First-principles data

Compound	Space group	Theory	Remark	Result
V2SiO5	I41/amd	DFT (r2SCAN)	-	Wulff shape elongation 1; particle flatness (Wulff model) 1.15; area-weighted mean surface energy from the Wulff construction 1.54 J m⁻²; formation energy of a 5 nm nanoparticle -2.644 eV per atom; proportion of the equilibrium crystal habit covered by {001} faces 19.3 %
Se1 Si2	Cmcm	optB86b-vdW	-	Wulff shape elongation 1.15; particle flatness (Wulff model) 4.173; Wulff area fraction of the main facet family 71 %; area-weighted mean surface energy from the Wulff construction 0.39 J m⁻²; formation energy of a 5 nm nanoparticle -0.047 eV per atom; Wadell sphericity of the Wulff polyhedron 0.64
Hg1 Pm4 Se3	I4/mmm	r²SCAN+rVV10	-	Wulff shape elongation 1.02; particle flatness (Wulff model) 1; area-weighted mean surface energy from the Wulff construction 0.85 J m⁻²; formation energy of a 5 nm nanoparticle -1.568 eV per atom
RbNbO(AsO4)Cl	P4/nmm	r²SCAN+rVV10	with most of the surface rearranged	Wulff shape elongation 1; particle flatness (Wulff model) 2.09; Wulff area fraction of the main facet family 42 %; area-weighted mean surface energy from the Wulff construction 0.49 J m⁻²; formation energy of a 5 nm nanoparticle -2.073 eV per atom; Wadell sphericity of the Wulff polyhedron 0.82
Ti3TaN4	Pm-3m	DFT (r2SCAN)	-	Wulff shape elongation 1; particle flatness (Wulff model) 1; Wulff area fraction of the main facet family 100 %; area-weighted mean surface energy from the Wulff construction 1.524 J m⁻²; formation energy of a 5 nm nanoparticle -1.593 eV per atom
Ca3 Ir4 Si4	I$\bar{4}$3m	DFT (r2SCAN)	-	Wulff shape elongation 1; particle flatness (Wulff model) 1; Wulff area fraction of the main facet family 34 %; area-weighted mean surface energy from the Wulff construction 1.56 J m⁻²; formation energy of a 5 nm nanoparticle -0.748 eV per atom; Wadell sphericity of the Wulff polyhedron 0.98
CaRhO3	Cmcm	DFT (r2SCAN)	-	Wulff shape elongation 1.12; particle flatness (Wulff model) 1.12; Wulff area fraction of the main facet family 44 %; area-weighted mean surface energy from the Wulff construction 1.30 J m⁻²; formation energy of a 5 nm nanoparticle -1.796 eV per atom; Wadell sphericity of the Wulff polyhedron 0.88
Ga2 Ge1 Mg1 N4	I$\bar{4}$2m	DFT (r2SCAN)	-	Wulff shape elongation 1; particle flatness (Wulff model) 1; Wulff area fraction of the main facet family 63 %; area-weighted mean surface energy from the Wulff construction 2.019 J m⁻²; formation energy of a 5 nm nanoparticle -0.478 eV per atom; Wadell sphericity of the Wulff polyhedron 0.91
ScCuGe	P-62m	DFT (r2SCAN)	-	Wulff shape elongation 1; particle flatness (Wulff model) 1; Wulff area fraction of the main facet family 47 %; area-weighted mean surface energy from the Wulff construction 1.54 J m⁻²; formation energy of a 5 nm nanoparticle -0.511 eV per atom; Wadell sphericity of the Wulff polyhedron 0.95
zeta-Ti$_4$N$_3$	-	DFT (r2SCAN)	-	Wulff shape elongation 1.07; particle flatness (Wulff model) 1; Wulff area fraction of the main facet family 88 %; area-weighted mean surface energy from the Wulff construction 1.767 J m⁻²; formation energy of a 5 nm nanoparticle -1.576 eV per atom; Wadell sphericity of the Wulff polyhedron 0.82
Co3 Ni1	P6$_3$/mmc	DFT (r2SCAN)	-	Wulff shape elongation 1; particle flatness (Wulff model) 1; Wulff area fraction of the main facet family 41 %; area-weighted mean surface energy from the Wulff construction 2.516 J m⁻²; formation energy of a 5 nm nanoparticle 0.190 eV per atom; Wadell sphericity of the Wulff polyhedron 0.95
As1 Ca1 Pd2	Pnma	DFT (r2SCAN)	-	Wulff shape elongation 1.14; particle flatness (Wulff model) 1.13; Wulff area fraction of the main facet family 30 %; area-weighted mean surface energy from the Wulff construction 0.919 J m⁻²; formation energy of a 5 nm nanoparticle -0.731 eV per atom; Wadell sphericity of the Wulff polyhedron 0.95